DFT results

| compound | case | theory | remark | result |
|---|---|---|---|---|
| the 180° domain wall on (10-10) in wurtzite CdS | the zigzag inversion boundary IDB*, at -3% biaxial strain across the polar axis | PBEsol | not checked against measurements | domain wall energy 126.6 mJ/m²; DW migration barrier (whole wall, one step) 252.9 mJ/m²; change in polarization across the domain wall 119.2 μC/cm² |
| 180° polarization domain wall on the (100) plane of orthorhombic ZrO2 (space group No. 29, Pca2_1) | with the tetragonal pattern kept and the polar layers in register, under -1% biaxial strain normal to the polar axis | r2SCAN | not checked against measurements | domain wall energy 210.9 mJ/m²; energy barrier for collective wall migration by one step (O remains in its cation tetrahedron) 59.4 mJ/m²; cross-wall polarization change (O staying in its cation tetrahedron) 110.6 μC/cm² |
| 180° polarization domain wall on the (010) plane of orthorhombic HfO2 (space group No. 29, Pca2_1) | tetragonal distortion pattern preserved, polar layers aligned, strain perpendicular to the polar axis of 0% along a and -1.5% along b | HSE06 on r2SCAN+rVV10 geometries | not checked against measurements | domain wall energy 404.6 mJ/m²; energy barrier for collective wall migration by one step (O remains in its cation tetrahedron) 76.9 mJ/m² |
| 180° domain wall on the (21-30) plane in wurtzite AlN | IDB* model, kink interval 2½ cells, step mechanism: kink motion, biaxial strain (in the plane perpendicular to the polarization axis): +3% | r2SCAN | not checked against measurements | domain wall energy 239 mJ/m²; DW migration barrier (whole wall, one step) 146.8 mJ/m²; change in polarization across the domain wall 241.9 μC/cm² |
| 180° polarization domain wall on the (010) plane of orthorhombic Hf0.5Zr0.5O2 (space group No. 29, Pca2_1) | with the tetragonal pattern reversed and the polar layers in register, which is locally Pbca, cations ordered in planes that alternate along c, at +1% biaxial strain across the polar axis | HSE06 on r2SCAN+rVV10 geometries | not checked against measurements | domain wall energy 14.9 mJ/m²; energy barrier for collective wall migration by one step (O remains in its cation tetrahedron) 546.8 mJ/m² |
| 180° polarization domain wall on the (010) plane of orthorhombic Hf0.964Si0.036O2 (space group No. 29, Pca2_1) | tetragonal pattern flipped at the wall, polar layers unshifted, local structure as in the Pbca phase, one random solid-solution snapshot, N = 168 sites | HSE06 on r2SCAN+rVV10 geometries | not checked against measurements; a lower form on the path isn't counted | domain wall energy 8 mJ/m² |
| 180° domain wall on the (10-10) plane in wurtzite MgSe | zigzag IDB*, +3% biaxial strain in the c-plane | HSE06 on r2SCAN+rVV10 geometries | not checked against measurements | domain wall energy 52.1 mJ/m²; DW migration barrier (whole wall, one step) 121.7 mJ/m² |
| the 180° domain wall on (10-10) in wurtzite SiC | the zigzag inversion boundary IDB*, at +2% biaxial strain across the polar axis | PBEsol | not checked against measurements | domain wall energy 427.9 mJ/m²; DW migration barrier (whole wall, one step) 844.2 mJ/m²; change in polarization across the domain wall 365.3 μC/cm² |
| R3c LiTaO3 with a 180° domain wall on (10-10) | X wall, +1% biaxial strain perpendicular to the polar axis | LDA on r2SCAN+rVV10 geometries | not checked against measurements; the cell's two walls differ | domain wall energy 68.1 mJ/m²; DW migration barrier (whole wall, one step) 11.8 mJ/m² |
| 180° polarization domain wall on the (010) plane of orthorhombic Hf0.750Ti0.250O2 (space group No. 29, Pca2_1) | tetragonal pattern flipped at the wall, polar layers unshifted, local structure as in the Pbca phase, one random solid-solution snapshot, N = 168 sites | LDA on r2SCAN+rVV10 geometries | not checked against measurements | domain wall energy -17 mJ/m²; mean barrier for the wall to move one step, held flat (with oxygen crossing the cation plane) 205 mJ/m² |
| 180° domain wall on the (31-40) plane in wurtzite ZnO | IDB* model, kink interval 3½ cells, step mechanism: kink motion, biaxial strain (in the plane perpendicular to the polarization axis): +3% | LDA on r2SCAN+rVV10 geometries | not checked against measurements | domain wall energy 165.8 mJ/m²; DW migration barrier (whole wall, one step) 43.7 mJ/m² |